{"compound": "LiAs(001)", "space_group": "P21/c, No. 14", "system": "9.4 Å film", "method": "WC", "E_vac − E_CBM [eV]": 3.03}
{"compound": "AgSbS2", "space_group": "Pnma", "system": "(100) surface, 6.2 Å film", "method": "HSE06 hybrid DFT", "mean nearest-neighbour distance [Å]": 2.511, "slab thickness d between the centres of the outermost atoms [Å]": 4.807, "shortest nearest-neighbor distance [Å]": 2.401}
{"compound": "Cd4ZnS5", "space_group": "I-4, No. 82", "system": "As_S defect (next to 4 Cd), 1 in 15", "method": "LAK", "remark": "doubtful: it includes the strain energy of another functional's geometry", "substitutional energy [eV]": 2.77}
{"compound": "Mg2ZrRh", "space_group": "C2/m, No. 12", "system": "V_Zr^{0} defect, 32-atom cell", "method": "HSEsol", "DOS near E_F (about ±0.4 eV) [states/eV per atom]": 0.469}
{"compound": "Mg3Ga", "system": "(111)-cut slab, about 12 Å thick, with Sn for the outermost Ga", "method": "DFT (PBEsol)", "DOS near E_F (about ±0.2 eV) [states/eV per atom]": 0.460}
{"compound": "Sb2AsS2", "space_group": "C2/m, No. 12", "system": "nanosheet, 2 layers", "method": "HSE06+D3", "IP [eV]": 4.73}
{"compound": "BaGaP2O8", "space_group": "C2/m, No. 12", "system": "Si_P defect, 1 in 6", "method": "r2SCAN+SOC", "DOS near E_F (about ±0.4 eV) [states/eV per atom]": 0.745}
{"compound": "In2Ga2AlSb5", "space_group": "I-4m2, No. 119", "method": "WC", "theoretical HOMO-LUMO gap [eV]": 0.000}